Computed values

compound & system & method & remark & initial-state Si 2p binding energy shift due to the defect, for a single atom 0.0 Å from the defect centre [eV] & initial-state Si 2p binding energy shift due to the defect, for a single atom 2.3 Å from the defect centre [eV] & defect-induced Si 2p XPS binding energy shift in the initial-state approximation for the one atom of the lower-valued of 2 types located 2.4 Å from the center of the defect [eV] & initial-state contribution to the defect-induced Si 2p binding-energy shift ΔE_B of an individual atom 2.4 Å from the defect center (algebraically higher of 2 distinct shifts at that distance) [eV] & initial-state O 1s binding energy shift due to the defect, for a single atom 3.2 Å from the defect centre [eV] & initial-state O 1s binding energy shift due to the defect, for a single atom 3.4 Å from the defect centre [eV] \\
\hline
nitrided SiO2 on Si(001) & Si dangling bond (backed by three Si, a model of the Pb1 centre) (charge -1; 0.3 Å into the Si from the interface; nearest its centre are Si at 0.0 Å, Si at 2.3 Å and Si at 2.4 Å) in a stack & PBEsol on HSE06 geometries & atoms' shifts narrowly missed their lab check; one small model of the interface & -1.18 & -0.51 & -0.63 & -0.54 & -0.68 & -0.34 \\